Computed values

Calculations on TiTaFe2 [Fm-3m] with r²SCAN yield a m(Ti) of -0.64 Bohr magnetons, a m(Ta) of -0.39 Bohr magnetons and a m(Fe) of 1.40 Bohr magnetons. Calculations on intermetallic MgPd3In3 [R-3m, No. 166] with r²SCAN yield an avg. Bader charge (Mg) of 1.58 e, an avg. Bader charge (Pd) of -0.94 e and an avg. Bader charge (In) of 0.41 e. Calculations on Y4SnTe2Se [P2/m, No. 10] with r2SCAN+rVV10 yield a DOS(EF) of 0.37 per eV per atom. Calculations on C16H8Cl2N2O2S2 [P-1] with HSE06 yield a theoretical smallest direct band-gap energy Eg,dir of 1.77 eV and a theoretical Eg (with SOC) of 1.77 eV. Calculations on Rb2SrPaSe4 (rubidium strontium protactinium selenide) [P2/m, No. 10] with r2SCAN+rVV10 shifted to the HSE06 gap yield a principal index of refraction at λ = 589 nm with vibration direction 38° from c of 2.10, an index of refraction along b at a wavelength of 589 nm of 2.20 and a refractive index n at 20° from [100] (λ = 589 nm) of 2.23. With r²SCAN, we obtain for Sr2Zn3In [Fmmm] a formation energy from the elements of -0.33 eV atom⁻¹. With r²SCAN, we obtain for Sr2Pt2Ge (strontium platinum germanide) [Fdd2, No. 43] an interband imaginary permittivity ε″ at 0.5 eV of 50, an interband imaginary permittivity ε″ at 0.75 eV of 31, an interband imaginary permittivity ε″ at 1 eV of 34, an interband imaginary permittivity ε″ at 1.25 eV of 28, an interband imaginary permittivity ε″ at 1.5 eV of 20 and an interband imaginary permittivity ε″ at 2 eV of 13. With r²SCAN, we obtain for K3Gd(BO3)2 [Pnnm, No. 58] a pressure coefficient of the band gap dE_g/dP of 79.7 meV/GPa, a theoretical band gap volume deformation potential of -5.15 eV, a theoretical derivative of the smallest direct gap with respect to ln V of -5.15 eV, a volume scaling exponent of the magnetic moment of 0.01 and a bulk modulus (K) of 64.7 GPa. Calculations on Ca7Ga3N2 (calcium gallium nitride) [Cmmm, No. 65] with r²SCAN yield a shear modulus of elasticity of 35.5 GPa, a modulus of elasticity of 85.7 GPa, a Poisson's ratio of 0.21, a theoretical density of 3.11 g/cm³, a bulk modulus (K) of 48.4 GPa and an elastic anisotropy index Aᵁ of 0.22. With r2SCAN+rVV10, we obtain for C2H2CuN3 [P-1, No. 2] an average electron effective mass of 1.70 m0. Calculations on Cu2ZnNiTe4 (copper zinc nickel telluride) [I-42m, No. 121] with r2SCAN+rVV10 yield a magnetic moment per atom of 0.00 μ_B/atom. With r2SCAN+U, we obtain for BaCo2Sn2O7 (barium cobalt tin oxide) [C2/m, No. 12] an electron DOS effective mass of 0.30 m0, a Nc at 300 K of 4.1e+18 cm^-3, a ΔE to next CB (same spin) of 1.64 eV, a mh of 7.5 m0, an effective hole mass for density of states calculations of 6.5 m0 and a VB effective density of states at 300 K of 4.2e+20 cm^-3. With r2SCAN shifted to the HSE06 gap, we obtain for Ta4Co5Sb5 [I-4] an ordinary index no at 589 nm (E ⊥ c) of 5.32 and a real part of the refractive index for E ∥ c at 589 nm of 5.34. Calculations on intermetallic MnAu3Zn4 [C2/m, No. 12] with r²SCAN yield a ρλ along the worst axis of 19.2 ×10⁻¹⁶ Ω m². Calculations on intermetallic V2Ni3Rh4 [C2/m, No. 12] with r²SCAN yield a number of 3d electrons per vanadium atom in filled states of 3.8, a centroid of the occupied V 3d PDOS (EF = 0) of -2.39 eV, a number of 3d electrons per nickel atom in filled states of 8.8, a centroid of the occupied Ni 3d PDOS (EF = 0) of -2.04 eV, a number of 4d electrons per rhodium atom in filled states of 8.3 and a centroid of the occupied Rh 4d PDOS (EF = 0) of -3.23 eV. With r²SCAN, we obtain for intermetallic Ag2Ga3Al6 [R-3m, No. 166] a width of the hyperbolic frequency range of 0.00 eV and a ⟨ε2^inter⟩ (800–2500 nm) of 102. With r2SCAN+rVV10, we obtain for C8H3Cl2FN2 [P21/c, No. 14] a VB1–VB2 splitting of 0.00 eV. Calculations on BaWN3 (barium tungsten nitride) [P1, No. 1] with r2SCAN shifted to the HSE06 gap yield a long-wavelength index of refraction of 2.65, an electronic dielectric constant of 7.04, a 589 nm refractive index of 2.95, a long-wavelength refractive-index anisotropy of 0.398, a double refraction for 589 nm light of 0.564 and a photon energy at which the direct absorption coefficient reaches 1 μm⁻¹ of 2.59 eV. Calculations on Ti3Te2Se2 [C2/m, No. 12] with r²SCAN yield a density of states at the Fermi level with spin-orbit coupling of 0.46 per eV per atom. With r²SCAN, we obtain for Ba2AgIn [P4/mmm] a number of 5p electrons per indium atom in filled states of 3.0 and a centroid of the occupied In 5p PDOS (EF = 0) of -0.89 eV. With r2SCAN+U, we obtain for K3Ca2WO6 (potassium calcium tungsten oxide) [C2/m, No. 12] an energy above the ground-state hull of 51 meV atom⁻¹ and a theoretical density of 4.44 g/cm³. Calculations on AgB3O5 [Pna21] with r²SCAN yield an effective electron mass in the b direction of 0.61 m0, an effective electron mass in the a direction of 0.71 m0 and a me*[001] of 0.89 m0. With r²SCAN, we obtain for BaPd2Si (barium palladium silicide) [P63/mmc, No. 194] a width of the hyperbolic frequency range of 1.08 eV and a ⟨ε2^inter⟩ (800–2500 nm) of 6.0. Calculations on Mg4AgZn [I422] with r²SCAN yield an interband imaginary permittivity ε″ at 0.5 eV of 111, an interband imaginary permittivity ε″ at 0.75 eV of 77, an interband imaginary permittivity ε″ at 1 eV of 88, an interband imaginary permittivity ε″ at 1.25 eV of 41, an interband imaginary permittivity ε″ at 1.5 eV of 23 and an interband imaginary permittivity ε″ at 2 eV of 9.8.